Computed values

YSc$_3$Si$_6$Ge$_6$ (space group Cm)
functional: r2SCAN+SOC
remark: doubtful: it includes the strain energy of another functional's geometry
ΔE$_f$: -0.36 eV atom⁻¹

Sc5ZrP6 (space group C2/m)
functional: BEEF-vdW
remark: doubtful: it includes the strain energy of another functional's geometry
ΔE$_f$: -1.49 eV atom⁻¹

BaNiF6 (space group R-3m)
functional: hybrid DFT (HSE06)
ΔE$_f$: -2.63 eV atom⁻¹

Na2AgAsS4 (space group I-4)
functional: SevenNet-l3i5 (machine-learned potential)
ΔE$_f$: -0.54 eV atom⁻¹

Hg6CdSeTeS5 (space group Cm, no. 8)
functional: hybrid DFT (HSE06)
ΔE$_f$: -0.32 eV atom⁻¹

Zr$_3$NbSe$_8$ (space group R$\bar{3}$m)
functional: TM
remark: doubtful: it includes the strain energy of another functional's geometry
ΔE$_f$: -1.23 eV atom⁻¹

Ti$_5$Co$_4$Al (space group P4/mmm)
functional: MACE-MPA-0 (machine-learned potential)
ΔE$_f$: -0.38 eV atom⁻¹

InGaAl2O6 (space group #15)
functional: DFT (r2SCAN)
ΔE$_f$: -2.54 eV atom⁻¹

Ni$_3$Pd$_5$Se$_8$ (space group C2/m)
functional: vdW-DF-cx
remark: doubtful: it includes the strain energy of another functional's geometry
ΔE$_f$: -0.18 eV atom⁻¹

post-perovskite CaRhO$_3$
functional: DFT (r2SCAN)
ΔE$_f$: -1.96 eV atom⁻¹

HfSb$_3$ (space group Cmcm)
functional: DFT (r2SCAN)
ΔE$_f$: -0.29 eV atom⁻¹

BaSrUNiO$_6$ (space group F$\bar{4}$3m)
functional: DFT (r2SCAN)
ΔE$_f$: -2.92 eV atom⁻¹

Y$_3$Pt$_2$AuZn$_3$ (space group P$\bar{6}$2m)
functional: DFT (r2SCAN)
ΔE$_f$: -0.95 eV atom⁻¹

Sn$_2$Bi$_3$InSe$_8$ (space group C2/m)
functional: DFT (r2SCAN)
ΔE$_f$: -0.47 eV atom⁻¹

Fe$_2$Ge (space group I4/mmm)
functional: DFT-PBEsol
ΔE$_f$: -0.07 eV atom⁻¹

CuAsSe (space group Pnma)
functional: DFT (r2SCAN)
ΔE$_f$: -0.18 eV atom⁻¹